crystal, system, functional, remark, BDE(0 K) [eV]
the gas-phase dissociation NbCl4(NHMe) → NbCl3(NHMe) + Cl, -, r2SCAN-D4//ωB97X-D3(BJ), not checked against measurements, 3.24
the gas-phase dissociation CF3 → CF2 + F, -, CCSD(T)//ωB97X-D3(BJ), not checked against measurements, 3.55
dissociation of CF₃CH₂OCF₂CHF₂ into CHF₂CF₂OCHCF₃ and H in the gas phase, "parent molecule: 1,1,2,2-tetrafluoroethyl 2,2,2-trifluoroethyl ether", r2SCAN-D4//ωB97X-D3(BJ), not checked against measurements, 4.01
the gas-phase dissociation CrO(OH) → CrO + OH, -, PBE0-D3(BJ)//ωB97X-D3(BJ), not checked against measurements, 4.38